Calculated properties

Formula  Symmetry  Functional  Width of the hyperbolic frequency range [eV]  Mean interband ε″ (800–2500 nm)
Au2RhZn5  #139  r2SCAN  0.00  26
Au3Ca2GeZn4  #115  r2SCAN  0.00  42